Simulation summary

| compound | space group | system | functional | result |
|---|---|---|---|---|
| CPb3 | Pmmn | - | r²SCAN | lattice constant a 3.658 Å; lattice constant b 8.412 Å; lattice constant c 7.549 Å; density 9.058 g/cm³; mean distance to the nearest neighbour 2.289 Å; mean distance from Pb to its nearest neighbour 2.292 Å |
| Ta2TiSiC4 | P3m1 | (11-20) surface plane, 8.2 Å thick layer | HSE06 | density of states within about 0.2 eV of the Fermi level 0.249 states/eV per atom |